compound  symmetry  case  theory  remark  result
Hf2Sn3Se10  C2/m  -  HSE03  -  DOS near E_F (about ±0.4 eV) 0.151 states/eV per atom
NbMoO5  #129  -  PBEsol  -  DOS near E_F (about ±0.4 eV) 0.301 states/eV per atom
ZrNbCo4  #216  scandium-for-zirconium substitution (Sc_{Zr}), 1 in 4  PBEsol  -  DOS near E_F (about ±0.4 eV) 1.351 states/eV per atom; spin polarization near E_F -6.17 %; net spin magnetisation per cell 2.858 μ_B; largest single-site spin moment (m_max) 0.214 μ_B
TiMo2S6  #8  vanadium-for-molybdenum substitution (site 2 of 2), 1 in 6  HSE06+D3(BJ)  -  DOS near E_F (about ±0.4 eV) 0.114 states/eV per atom; spin polarization near E_F -2.27 %; net spin magnetisation per cell 1 μ_B; largest single-site spin moment (m_max) 0.991 μ_B
Zr2PtNi2  #127  gold-for-platinum substitution (Au_{Pt}), 1 in 6  PBEsol  -  DOS near E_F (about ±0.4 eV) 0.681 states/eV per atom
TaWMo3N5  #156  -  LDA  -  DOS near E_F (about ±0.4 eV) 0.489 states/eV per atom
ordered RuGe0.125Si0.875  #123  -  MGGAC  -  DOS near E_F (about ±0.4 eV) 0.154 states/eV per atom
ScCoNiGa  #216  -  PBEsol  -  DOS near E_F (about ±0.4 eV) 0.637 states/eV per atom; spin polarization near E_F 3.60 %; largest single-site spin moment (m_max) 0.550 μ_B
Ca2Ni3CuGa4  P-4m2  neutral Cu-on-Ni antisite (5-fold site), 30-atom cell  HSE06  -  DOS near E_F (about ±0.4 eV) 0.410 states/eV per atom
Zr7TaHg8  #69  close pair  PBEsol  -  DOS near E_F (about ±0.4 eV) 0.868 states/eV per atom; binding energy E_b of the defect pair (negative for attraction) -0.065 eV
Ag2Cu3NiSn2  #6  neutral nickel monovacancy (V_{Ni}), 32-atom cell  r2SCAN+rVV10  -  DOS near E_F (about ±0.4 eV) 0.348 states/eV per atom
Hf3Te2  #139  zinc-for-hafnium substitution (Zn_{Hf}) (10-fold site), 1 in 15  LDA+U+SOC  -  DOS near E_F (about ±0.4 eV) 0.598 states/eV per atom
CeNiAs  P-6m2  Al substituting for As, 1 in 8  HSE06  -  DOS near E_F (about ±0.4 eV) 0.292 states/eV per atom; spin polarization near E_F 20.47 %; net spin magnetisation per cell 9.107 μ_B; largest single-site spin moment (m_max) 1.011 μ_B
Ga2GeO  #43  -  PBEsol  -  DOS near E_F (about ±0.4 eV) 0.114 states/eV per atom
1T''-niobium(IV) telluride  -  cadmium-for-niobium substitution (Cd_{Nb}) (site 2 of 2), 1 in 9  optB88-vdW  -  DOS near E_F (about ±0.4 eV) 0.555 states/eV per atom
BaSrAg2Zn2  #164  neutral strontium monovacancy (V_{Sr}), 24-atom cell  PBEsol  -  DOS near E_F (about ±0.4 eV) 0.632 states/eV per atom
Y8C3Se4O  R-3m  -  r2SCAN  -  DOS near E_F (about ±0.4 eV) 0.251 states/eV per atom
LaAl3Si  #107  -  LAK  -  DOS near E_F (about ±0.4 eV) 0.406 states/eV per atom
HfFeAl5  #123  cobalt-for-iron substitution (Co_{Fe}), 1 in 4  r2SCAN  -  DOS near E_F (about ±0.4 eV) 0.352 states/eV per atom
SrNi3Si2  #194  neutral nickel monovacancy (V_{Ni}) (7-fold site), 36-atom cell  WC  -  DOS near E_F (about ±0.4 eV) 0.511 states/eV per atom
Co7IrGe8  R3  -  PBEsol  -  DOS near E_F (about ±0.4 eV) 0.593 states/eV per atom; energy of mixing ΔE_mix (reference states: CoGe and IrGe, both in space group P213) 4.061 meV/atom
Sn2Ge13Si  Cm  neutral Ge interstitial, 32-atom cell  PBEsol  doubtful: it relaxed to a cell whose proportions differ from the given one's by over 8%  DOS near E_F (about ±0.4 eV) 0.157 states/eV per atom
theta-Al2Cu  I4/mcm  Ta substituting for Cu, 25% Ta  LDA  -  DOS near E_F (about ±0.4 eV) 0.410 states/eV per atom
WAlO4  Cmmm  Re substituting for W, 1 in 4  HSE06  doubtful: the cells may differ in a second way, such as a distortion that only some of them made, so their differences needn't come from the stated change  DOS near E_F (about ±0.4 eV) 0.000 states/eV per atom; largest single-site spin moment (m_max) 0.533 μ_B
ScTi2Co3  P4/mmm  neutral Co-on-Ti antisite, 24-atom cell  PBEsol  -  DOS near E_F (about ±0.4 eV) 0.976 states/eV per atom; spin polarization near E_F -9.95 %; net spin magnetisation per cell 6.635 μ_B; largest single-site spin moment (m_max) 1.471 μ_B
Sc3Ru2Ni  #123  manganese-for-nickel substitution (Mn_{Ni}), 1 in 4  r2SCAN+rVV10  -  DOS near E_F (about ±0.4 eV) 0.465 states/eV per atom; spin polarization near E_F -4.80 %; net spin magnetisation per cell 3.578 μ_B; largest single-site spin moment (m_max) 3.869 μ_B
YPd2Sb  #194  neutral interstitial boron atom (B_{i}), 32-atom cell  r2SCAN+SOC  -  DOS near E_F (about ±0.4 eV) 0.475 states/eV per atom
cubic Laves phase ScAl2  -  yttrium-for-scandium substitution (Y_{Sc}), 1 in 8  r2SCAN  -  DOS near E_F (about ±0.4 eV) 0.499 states/eV per atom
BaLaBi  I4/mmm  neutral La interstitial, 30-atom cell  vdW-DF  -  DOS near E_F (about ±0.4 eV) 1.034 states/eV per atom
SrRuSi3  #107  -  PBEsol  -  DOS near E_F (about ±0.4 eV) 0.484 states/eV per atom
plutonium(III) bromide  #63  cadmium-for-plutonium substitution (Cd_{Pu}), 1 in 6  rVV10+SOC  doubtful  DOS near E_F (about ±0.4 eV) 1.041 states/eV per atom
C40 TiSi2  P6222  Cd substituting for Si, 5.56% Cd  HSE06  -  DOS near E_F (about ±0.4 eV) 0.367 states/eV per atom